Calculated properties

crystal & system & method & remark & activation energy (E_a) relative to the adsorbed reactant state [eV] \\
\hline
reaction Rh(Me-amd)(CO)2* → Rh(CH3NC(CH3)NCH2)(CO)2* + H* on Rh(111) & Me-amd: N,N'-dimethylacetamidinate & rev-vdW-DF2 & this method missed its lab check; a ligand is bound by another atom than usual & 0.70 \\
reaction Ir(EtCp)(CO)2* → Ir(cyclo[C(CHCH3)CHCHCHCH])(CO)2* + H* on Ir(111) precovered with 5.6 CO per nm² & 1.61 nm² surface supercell & RPBE//rev-vdW-DF2 & the reactant is unbound in this method, so this means little & 1.47 \\